First-principles data

When Y5Ru4Ni (P4/mmm) is calculated with GGA-PBEsol, the bulk modulus K is 118 GPa.

When a neutral Nb vacancy (site 2 of 2) in Ti4Nb3Pd (Pmmm) (32-atom cell) is calculated with HSEsol, the DOS near EF (about ±0.4 eV) is 0.986 states/eV per atom.

When substitutional Sb on the Mg site (Sb_{Mg}) in dimagnesium silicate (Mg₂SiO₄) (#227) (1 out of 16) is calculated with r2SCAN meta-GGA, the length of lattice vector a is 8.159 Å, the avg. dopant–NN distance (6 neighbors) is 2.307 Å and the relative variation of the volume per atom is 3.633 %.

When the (010) face of ordered Cs₀.₄Li₀.₆I (#12) (4.7 Å slab) is calculated with HSE06 hybrid DFT, the electron affinity (EA) is 1.76 eV.

When Mo₃S₃SeTe₂ (#8) is calculated with vdW-DF3-opt1 (remark: doubtful: it includes the strain energy of another functional's geometry), the ΔHf is -0.70 eV per atom.

We ran HISS on ScNi₆Ge₄ (scandium nickel germanide) (#187) and found that its DOS near EF (about ±0.4 eV) is 0.348 states/eV per atom.

When Li₂ReBr₆ (lithium rhenium bromide) (#162) is calculated with r2SCAN meta-GGA (remark: not the ground state), the magnetic moment per atom is 0.33 μB/atom.

We ran r²SCAN+D3(BJ) on an ultrathin sheet of bismuth tellurium chloride (BiTeCl) (#186) (3 monolayers) and found that its average nearest-neighbor distance ⟨dNN⟩ is 2.968 Å, its vertical height h between the lowest and highest atoms is 16.03 Å and its mean interlayer d-spacing is 6.335 Å.